DFT results

Rh(acac)(CO)2 adsorbed on Rh(111) precovered with 5.1 C2H5 per nm², 1.57 nm² cell, acac: acetylacetonate; rev-vdW-DF2 (remark: this method missed its lab check on clean surfaces); adsorbate binding energy (negative = attractive) -1.65 eV; shift in adsorption energy vs. the clean surface (positive if weaker) 1.62 eV
a-As$_{2}$Se$_{3}$, reaction As-Se + HCl → As-Cl + H-Se of one molecule with one As-Se bond, mean over 3 typical bonds; rev-vdW-DF2 on r2SCAN+rVV10 geometries (remark: the same calculation in r2SCAN+rVV10 missed its lab check on reaction energies; a learned potential made the glass; many such bonds gave no path; at some sites it includes a lasting rearrangement of the glass); energy change on reaction, starting from the free gas and the gas-free glass (negative when favoured) 0.28 eV